Simulation summary

compound, space group, functional, volume [Å³ per atom]
Sn2SiGeTe6, P31m, rev-vdW-DF2, 31.4
Ba2Pb, "Pnma, No. 62", DFT (PBEsol), 42.6
ScHfRuCo, "F-43m, No. 216", DFT (PBEsol), 15.5
SbP3, "R3, No. 146", DFT-LDA, 21.4